Crystal	Symmetry	Case	Functional	Result
ordered Sc$_3$Pt$_2$Al$_{0.5}$Ga$_{0.5}$	#12	-	DFT (r2SCAN)	density 8.407 g/cm³; mean distance to the nearest neighbour 2.715 Å; lattice constant a 5.630 Å; lattice constant b 14.59 Å; lattice constant c 5.630 Å; β of the conventional cell 101.7 °
V$_2$Mn$_3$CoSi$_2$	#160	substitutional Ni impurity at the Co site (Ni$_{\mathrm{Co}}$), 1/4 substitution	DFT (r2SCAN)	density of states within about 0.4 eV of the Fermi level 0.474 states/eV per atom